## aqueous [SnF(OH)5]²⁻, octahedral, singlet
ωB97M-V/SMD//B3LYP-D4 with no outer waters results
Wiberg bond order from Sn to F: 0.39
lowest Wiberg bond order from Sn to hydroxide: 0.50
highest Wiberg bond order from Sn to hydroxide: 0.52

## amorphous InGaZnO<sub>4</sub> generated with a cooling rate of 270 K/ps, Ga atom (bonded to 5 O at 1.87 to 2.04 Å), defect-free quenched configuration #4
r2SCAN with semicore states results
remark: such values missed their lab check; a learned potential made the glass; the sign means little, as η is near 1
quadrupole coupling C_Q of ⁷¹Ga: 11.2 MHz

## the aqueous cleavage of the Si-O bond of Si(OH)2F-OSi(OH)3 (a cluster model of SiO2) by water (helped by H2PO4⁻), 3 further explicit waters, etchant at 1 mol/L, associative path
PBE0-D3(BJ)/SMD//B3LYP-D4 results
remark: this method missed its lab check; in ωB97M-V/SMD it lies below a neighboring minimum, so is no barrier from that side
Gibbs energy of the second transition state relative to the separated reactants (2 H transfers, 25 °C): 14.1 kJ/mol
Gibbs energy of the fourth transition state relative to the separated reactants (Si-O breaks, 25 °C): 33.2 kJ/mol

## α-quartz silica, Al<sub>Si</sub> defect, charge 0, spin 1/2, about C1 symmetry, nucleus: Si with 4 O at 1.60 to 1.62 Å, 3.99 Å from the atom with the most spin
hybrid DFT (HSE06) results
remark: HSE06, which gave the structure, may spread the hole too far; the isotropic part lacks core polarization
principal ²⁹Si hyperfine value (smallest in size): 5.66 MHz
principal ²⁹Si hyperfine value (middle in size): 7.47 MHz
principal ²⁹Si hyperfine value (largest in size): 7.73 MHz

## gas-phase reaction P(OH)3 → P(OH)2 + OH
a collision-limit estimate on r2SCAN-D4//PBE0-D3(BJ) results
remark: not checked against measurements
log10 of an upper bound on the high-pressure rate constant in s⁻¹ (200 °C): -28.0
log10 of an upper bound on the high-pressure rate constant in s⁻¹ (300 °C): -19.9
log10 of an upper bound on the high-pressure rate constant in s⁻¹ (400 °C): -14.2

## reaction [CH3][N]1[Si]2[N]([CH3])[C]12[CH3]* → cyclo[C(CH3)N(CH3)SiN(CH3)]* on Ru(10-11)
harmonic transition-state theory on rev-vdW-DF2 results
remark: this method missed its lab check on barriers; the barrier may be far too high, as the path may not begin at the reactant's lowest pose; further bonds break past the saddle
log10 of the backward rate constant in s⁻¹ (300 °C): 8.4

## Cr + As system (two neutral atoms in free space), lowest-energy electronic solution found
scalar-relativistic r2SCAN results
energy of the next electron configuration found above the lowest (1.3 Å apart): 0.31 eV
energy of the next electron configuration found above the lowest (1.4 Å apart): 0.30 eV
energy of the next electron configuration found above the lowest (1.5 Å apart): 0.84 eV
energy of the next electron configuration found above the lowest (2.2 Å apart): 0.82 eV

## gaseous SiCl(OiPr), name: chloro(isopropoxo)silicon
ωB97M-V//ωB97X-D3(BJ) results
remark: not checked against measurements
adiabatic ionization energy: 8.92 eV